formula  case  functional  remark  a_iso(⁹¹Zr) [MHz]
m-ZrO2  substitutional ruthenium on the zirconium site (RuZr), charge +1, spin 3/2, about C1 symmetry, nucleus: Zr with 7 O at 2.05 to 2.33 Å, 3.37 Å from the atom with the most spin  PBEsol on HSE06 geometries  hardly checked against measurements for such a metal; the isotropic part is numerically unsure by about 3 MHz; the isotropic part lacks core polarization  -5.30